First-principles data

A neutral Li-site vacancy (site 2 of 2) in Li2CuMoWO8 (space group No. 1) (26-atom cell) was studied in HSE03 (remark: doubtful), where its computed widest gap near the Fermi level equals 1.007 eV.
Within HSE06@PBE, Ga2AlP2As (space group No. 156) is found to have a computed widest gap near the Fermi level of 1.906 eV and a computed gap between filled and empty levels of 1.906 eV.
A Zn-for-Li substitution in LiAuS (space group No. 70) (1 in 8) was studied in r2SCAN+D4, where its computed widest gap near the Fermi level equals 1.597 eV and its computed gap between filled and empty levels equals 0.000 eV.
Within HSE06@PBE, a neutral Mg-site vacancy (site 2 of 2) in CaMg3H8 (space group No. 71) (24-atom cell) is found to have a computed widest gap near the Fermi level of 3.103 eV and a computed gap between filled and empty levels of 3.103 eV.
Neutral Sc on the Bi site (site 2 of 2) in ScBi2AlO6 (space group No. 146) (30-atom cell) was studied in hybrid DFT (HSE06), where its computed widest gap near the Fermi level equals 4.209 eV and its computed gap between filled and empty levels equals 4.209 eV.
Within DFT-PBEsol, neutral H in an interstitial position in tungsten trioxide (space group No. 221) (32-atom cell) (remark: doubtful) is found to have a computed widest gap near the Fermi level of 0.247 eV. Measurements on undoped WO3 (P21/c) find a band gap of 2.6 eV.
ordered GeS0.5Te0.5 (space group No. 8) was studied in hybrid DFT (HSE06), where its computed widest gap near the Fermi level equals 1.156 eV and its computed gap between filled and empty levels equals 1.156 eV.
A Fe-for-Mo substitution in molybdenite (molybdenum disulfide) (space group No. 194) (1 in 8) was studied in hybrid DFT (HSE06) (remark: doubtful), where its computed widest gap near the Fermi level equals 0.276 eV and its computed gap between filled and empty levels equals 0.223 eV.
Within DFT-PBEsol, a neutral Y-on-Ga antisite in YScGaN3 (space group P3m1) (24-atom cell) is found to have a computed widest gap near the Fermi level of 0.349 eV and a computed gap between filled and empty levels of 0.349 eV.
ilmenite nickel titanate was studied in hybrid DFT (HSE06) (remark: not the ground state), where its computed widest gap near the Fermi level equals 3.901 eV, its computed gap between filled and empty levels equals 3.901 eV and its largest spin moment on one atom equals 1.711 μB. Measurements on NiTiO3 (R-3) find an ordered moment of 2.2 μB (trigonal, for Ni, 4.2 K).
A neutral Hf-site vacancy in ordered Hf0.5Zr0.5O2 (space group No. 12) (36-atom cell) was studied in DFT (LDA), where its computed widest gap near the Fermi level equals 3.199 eV and its computed gap between filled and empty levels equals 0.000 eV.
Sr3HfTi2O9 (space group No. 164) was studied in DFT (LDA), where its computed widest gap near the Fermi level equals 2.124 eV and its computed gap between filled and empty levels equals 2.124 eV.